IrRh6Mg [Fm-3m]
functional: PBEsol
net magnetic moment: 0.00 μB/atom

NbLiK2O4 [Amm2]
functional: r2SCAN
net magnetic moment: 0.00 μB/atom

FeNiSb4 [P2/m]
functional: r2SCAN
net magnetic moment: 0.00 μB/atom

ordered Mg0.5Zn0.5Te [P-4m2]
functional: r2SCAN+rVV10
net magnetic moment: 0.00 μB/atom

Cs2AgSnBr4Cl2 [I4/mmm]
functional: r2SCAN
net magnetic moment: 0.00 μB/atom

GaCdSbS4 [I-4]
functional: r2SCAN+rVV10
net magnetic moment: 0.00 μB/atom

Na4Zr2Ge3O12 [R-3c]
functional: r2SCAN
net magnetic moment: 0.00 μB/atom

monoclinic molybdenum(IV) oxide
functional: PBEsol
net magnetic moment: 0.00 μB/atom

BiLi2SeBr3 [R3m]
functional: r2SCAN+D4
net magnetic moment: 0.00 μB/atom

MgCN2 [R-3m]
functional: HSE06
net magnetic moment: 0.00 μB/atom

Na3AsS3 [R3c]
functional: r2SCAN
net magnetic moment: 0.00 μB/atom

GaCd2Mg6 [P-62m]
functional: r2SCAN
net magnetic moment: 0.00 μB/atom

Sc2PI2 [P-3m1]
functional: LDA
net magnetic moment: 0.00 μB/atom

W2AgK3O8 [C2/c]
functional: r2SCAN
net magnetic moment: 0.00 μB/atom

PbIn4Ba6 [P4/mmm]
functional: r2SCAN
net magnetic moment: 0.00 μB/atom

RbAsTe2 [R-3m]
functional: r2SCAN
net magnetic moment: 0.00 μB/atom

Mg2RhH6 [Fm-3m]
functional: PBE
net magnetic moment: 0.00 μB/atom

Ba3GeTe [Pnma]
functional: r2SCAN
net magnetic moment: 0.00 μB/atom

SnHgAg2Se4 [I-42m]
functional: r2SCAN+rVV10
net magnetic moment: 0.00 μB/atom

CaCuScS3 [Cmcm]
functional: r2SCAN
net magnetic moment: 0.00 μB/atom

AlGaSeS2 [Imm2]
functional: HSE06+D3
net magnetic moment: 0.00 μB/atom

B1 lanthanum monophosphide
functional: PBEsol
net magnetic moment: 0.00 μB/atom

H2F5N [Cm]
functional: r2SCAN+D3
net magnetic moment: 0.00 μB/atom

Li2Mg4Hf9N14 [C2/m]
functional: r2SCAN+rVV10
net magnetic moment: 0.00 μB/atom

PtBa2 [P42/mnm]
functional: rev-vdW-DF2
net magnetic moment: 0.00 μB/atom

ordered Cd0.5Zn0.5Se0.5S0.5 [Pmm2]
functional: HSE06
net magnetic moment: 0.00 μB/atom

thallium bismuth disulfide [R3m]
functional: optB86b-vdW
net magnetic moment: 0.00 μB/atom

NbSe2Cl2 [C2/m]
functional: r2SCAN+rVV10
net magnetic moment: 0.00 μB/atom

YLiGe [Pnma]
functional: r2SCAN
net magnetic moment: 0.00 μB/atom

SnInBa [P63mc]
functional: HSE06
net magnetic moment: 0.00 μB/atom

CdSnSiSe4 [I-4]
functional: r2SCAN+rVV10
net magnetic moment: 0.00 μB/atom

ordered Cs0.5Na0.5SbSe2 [P2/c]
functional: r2SCAN+rVV10
net magnetic moment: 0.00 μB/atom